YbAu2 (110) surface (#139), 12.9 Å film
functional: r2SCAN
film thickness t from the outermost nuclear positions: 10.59 Å